DFT results

RuDySi (space group Pnma); r2SCAN; interband imaginary permittivity ε″ at 0.5 eV: 40; interband imaginary permittivity ε″ at 0.75 eV: 31; interband imaginary permittivity ε″ at 1 eV: 25; interband imaginary permittivity ε″ at 1.25 eV: 22; interband imaginary permittivity ε″ at 1.5 eV: 19; interband imaginary permittivity ε″ at 2 eV: 18